DFT results

Formula; Case; Method; Remark; Result
aqueous oxidation of the Si-H bond of Si(OSiH3)(SiH3)2-H (a cluster model of silicon's native oxide) by H2O2 with F⁻; +3 explicit H2O, [preassociated etchant] = 1 M, stepwise oxidation; PBE0-D3(BJ)/SMD//B3LYP-D4; this method missed its lab check; "Gibbs energy barrier at 25 °C (largest rise from the reactants or any minimum reached first) 83.1 kJ/mol; log10 of the Eyring rate per bond in s⁻¹ (25 °C, 1 mol/L of preassociated etchant) -1.8"
reaction of the OH⁻ anion with Al(OH)₂(H₂O)–PH₂ (model compound for AlP) that cleaves the Al–P linkage in water; microsolvated by 3 additional H2O, c(etchant) = 1 mol/L, bond hydrolysis; LC-ωPBE-D3(BJ)/SMD//B3LYP-D4; "this method missed its lab check; the metal has fewer neighbors than in many solids, so may react far more easily than its film; the metal may hold too few waters; ωB97M-V's barriers on metals are below measured ones"; "Gibbs energy barrier at 25 °C (largest rise from the reactants or any minimum reached first) 38.7 kJ/mol; log10 of the Eyring rate per bond in s⁻¹ (25 °C, 1 mol/L of etchant) 6.0"
the aqueous oxidation of the Ge-H bond of GeH2(SiH3)-H (a cluster model of SiGe) by H2O2 with HF; 3 further explicit waters, etchant at 1 mol/L, its parts already together, one-step oxidation; r2SCAN-D4/SMD//B3LYP-D4; "this method missed its lab check; B3LYP-D4 and ωB97M-V disagree, so the saddle may be misplaced; ωB97M-V's barriers for Ge and SiGe are far above those from measured etch rates"; "Gibbs energy barrier at 25 °C (largest rise from the reactants or any minimum reached first) 84.4 kJ/mol; log10 of the Eyring rate per bond in s⁻¹ (25 °C, 1 mol/L of preassociated etchant) -2.0"
Si–N bond cleavage by aqueous OH⁻ in the silicon nitride cluster model Si(OH)₃-NHSiH₃; explicit solvation by 4 further H2O, 1 mol dm⁻³ etchant, by an associative mechanism; LC-ωPBE-D3(BJ)/SMD//B3LYP-D4; "this method missed its lab check; ωB97M-V's Si-N barriers are far below those from measured etch rates"; "Gibbs energy barrier at 25 °C (largest rise from the reactants or any minimum reached first) 61.5 kJ/mol; log10 of the Eyring rate per bond in s⁻¹ (25 °C, 1 mol/L of etchant) 2.0"
Ge(OH)₃-OSiH₃ + H2O (aqueous Ge–O cleavage, SiGe oxide cluster model); neat H₂O, associative path, 6 added explicit H₂O; ωB97M-V/SMD//B3LYP-D4; this method missed its lab check; "Gibbs energy barrier at 25 °C (largest rise from the reactants or any minimum reached first) 44.0 kJ/mol; log10 of the Eyring rate per bond in s⁻¹ (25 °C, in pure water) 5.1"
reaction of the OH⁻ anion with In(OH)₂(H₂O)–AsH₂ (model compound for InAs) that cleaves the In–As linkage in water; 2 extra explicit water molecules, etchant 1 M, non-lowest alternative pathway, hydrolysis route; PBE0-D3(BJ)/SMD//B3LYP-D4; "this method missed its lab check; a structure keeps a stray imaginary mode; the vibrations don't confirm a saddle; the metal has fewer neighbors than in many solids, so may react far more easily than its film; the metal may hold too few waters; ωB97M-V's barriers on metals are below measured ones"; Gibbs energy barrier at 25 °C (largest rise from the reactants or any minimum reached first) 132.1 kJ/mol
H₃O⁺-assisted cleavage of the Ge–Si bond by HF in water for the Ge(OH)₃-SiH₃ cluster model of SiGe; 3 extra explicit H2O, [preassociated etchant] = 1 M, associative mechanism; r2SCAN-D4/SMD//B3LYP-D4; "this method missed its lab check; ωB97M-V's barriers for Ge and SiGe are far above those from measured etch rates"; "Gibbs energy barrier at 25 °C (largest rise from the reactants or any minimum reached first, even off the path) 186.0 kJ/mol; log10 of the Eyring rate per bond in s⁻¹ (25 °C, 1 mol/L of preassociated etchant) -19.8"
Si-H oxidation at an edge SiH-H site of an H-terminated Si₁₀ cluster model of Si(100), by aqueous H₂O₂/NH₃; +3 explicit H2O, [preassociated etchant] = 1 M, stepwise oxidation; LC-ωPBE-D3(BJ)/SMD//B3LYP-D4; this method missed its lab check; "Gibbs energy barrier at 25 °C (largest rise from the reactants or any minimum reached first) 131.4 kJ/mol; log10 of the Eyring rate per bond in s⁻¹ (25 °C, 1 mol/L of preassociated etchant) -10.2"
aqueous cleavage of the Si-N bond of Si(OPO(OH)2)(OH)2-NHSiH3 (a cluster model of nitride in phosphoric acid) by H2F3⁻; explicit solvation by 3 further H2O, 1 mol dm⁻³ etchant, by an associative mechanism; PBE0-D3(BJ)/SMD//B3LYP-D4; "this method missed its lab check; ωB97M-V's Si-N barriers are far below those from measured etch rates"; "Gibbs energy barrier at 25 °C (largest rise from the reactants or any minimum reached first) 28.4 kJ/mol; log10 of the Eyring rate per bond in s⁻¹ (25 °C, 1 mol/L of etchant) 7.8"
Si-H bond cleavage of cluster SiH(GeH₃)₂-H (SiGe model) by OH⁻(aq) with N(CH₃)₄⁺(aq); associative mechanism, not the lowest pathway located, 3 additional explicit waters, preformed etchant complex at 1 mol/L; ωB97M-V/C-PCM//B3LYP-D4; this method missed its lab check; Gibbs energy barrier at 25 °C (largest rise from the reactants or any minimum reached first) 78.3 kJ/mol
peracetic-acid-mediated oxidation of the Ge-Ge bond of Ge(SiH₃)₂(OH)-GeH₃ (cluster model for SiGe) in water; oxidation in a single elementary step, 1 molar etchant, 3 more waters included explicitly; r2SCAN-D4/SMD//B3LYP-D4; "this method missed its lab check; another saddle is lower in this method; ωB97M-V's barriers for Ge and SiGe are far above those from measured etch rates"; "Gibbs energy barrier at 25 °C (largest rise from the reactants or any minimum reached first) 83.0 kJ/mol; log10 of the Eyring rate per bond in s⁻¹ (25 °C, 1 mol/L of etchant) -1.7"
aqueous-phase HF₂⁻ attack cleaving the Ti–N linkage of the TiF₃-NH₂ cluster representing an oxidized titanium nitride surface; 3 additional explicit waters, etchant concentration 1 mol/L, via initial coordination of the entering group to the metal; LC-ωPBE-D3(BJ)/SMD//B3LYP-D4; "this method missed its lab check; another path, with a much lower barrier, may be taken instead; the metal has fewer neighbors than in many solids, so may react far more easily than its film; the metal may hold too few waters; ωB97M-V's barriers on metals are below measured ones"; "Gibbs energy barrier at 25 °C (largest rise from the reactants or any minimum reached first) 50.7 kJ/mol; log10 of the Eyring rate per bond in s⁻¹ (25 °C, 1 mol/L of etchant) 3.9"
the aqueous cleavage of the Si-O bond of Si(OSiH3)2(OH)-OH (a cluster model of SiO2) by F⁻ with NH4⁺; 3 further explicit waters, etchant at 1 mol/L, its parts already together, associative path; r2SCAN-D4/SMD//B3LYP-D4; this method missed its lab check; "Gibbs energy barrier at 25 °C (largest rise from the reactants or any minimum reached first) 54.8 kJ/mol; log10 of the Eyring rate per bond in s⁻¹ (25 °C, 1 mol/L of preassociated etchant) 3.2"
the aqueous cleavage of the Si-N bond of SiF3-N(SiH3)2 (a cluster model of silicon nitride) by acid hydrolysis with H3O⁺; 2 further explicit waters, etchant at 1 mol/L, associative path; PBE0-D3(BJ)/SMD//B3LYP-D4; "this method missed its lab check; ωB97M-V's Si-N barriers are far below those from measured etch rates"; "Gibbs energy barrier at 25 °C (largest rise from the reactants or any minimum reached first) 71.9 kJ/mol; log10 of the Eyring rate per bond in s⁻¹ (25 °C, 1 mol/L of etchant) 0.2"
Ge-H scission in the SiGe cluster model Ge(SiH₃)₃-H by HF in the presence of H₃O⁺ in water; 3 extra explicit H2O, [preassociated etchant] = 1 M, direct route, no adduct; r2SCAN-D4/SMD//B3LYP-D4; "this method missed its lab check; ωB97M-V's barriers for Ge and SiGe are far above those from measured etch rates"; "Gibbs energy barrier at 25 °C (largest rise from the reactants or any minimum reached first) 130.8 kJ/mol; log10 of the Eyring rate per bond in s⁻¹ (25 °C, 1 mol/L of preassociated etchant) -10.1"
the aqueous cleavage of the Zr-O bond of ZrF3-OZr(OH)3 (a cluster model of ZrO2) by H3PO4; 3 further explicit waters, etchant at 1 mol/L, a path on which the metal first binds the new group; PBE0-D3(BJ)/SMD//B3LYP-D4; "this method missed its lab check; the metal has fewer neighbors than in many solids, so may react far more easily than its film; the metal may hold too few waters; ωB97M-V's barriers on metals are below measured ones; forms with a further bridge, which can be much lower, were left out"; "Gibbs energy barrier at 25 °C (largest rise from the reactants or any minimum reached first) 49.6 kJ/mol; log10 of the Eyring rate per bond in s⁻¹ (25 °C, 1 mol/L of etchant) 4.1"